First-principles data

Q: What does HSE give for BaSrMgWO6 in F-43m, no. 216?
A: The bulk modulus calculated with the HSE06 hybrid functional is 138 GPa, the shear modulus (HSE06) is 85 GPa and the elastic modulus E at the HSE06 level is 210 GPa.

Task: estimate the HSE result for PbZrO4 in P2/c, no. 13.
Answer: bulk modulus calculated with the HSE06 hybrid functional 164 GPa, shear modulus (HSE06) 66 GPa and elastic modulus E at the HSE06 level 175 GPa